DFT (r2SCAN) gives B substituting for C in HgZnC4N4Se4 (I-4) (1 in 8) a total magnetization of the cell of 1 μ_B and a largest atomic spin magnetic moment of 0.294 μ_B.
v2-sregTM gives tetragonal NiSrSiN (P4/nmm) a computed E_gap of 0.00 eV.
DFT (r2SCAN) predicts that wurtzite cadmium(II) telluride has a cell parameter a of 4.632 Å and a lattice parameter c of 7.596 Å. Experimentally, it has a = 4.57, c = 7.47 Å (hexagonal).
DFT (PBEsol) predicts that Ni2CuSn4 (R-3m) has a volume of 18.4 Å³ per atom.
r2SCAN+SOC predicts that the monoclinic AuInAs2(010) surface (C2/m) (thickness t = 3.7 Å) has a VBM depth below vacuum of 4.69 eV.
DFT (PBEsol) gives monoclinic Cu2Ir2S3O3 (Cm) a volume of 14.6 Å³ per atom.
HISS+SOC gives the orthorhombic TaYN2O(100) surface (Pnma) (thickness t = 5.7 Å) a VBM depth below vacuum of 5.66 eV.
rVV10 predicts that neutral interstitial Sb in monoclinic Ge2BiSb3Te8 (Cm) (42-atom supercell, referenced to the pure elements) has a formation energy E_f of 2.18 eV.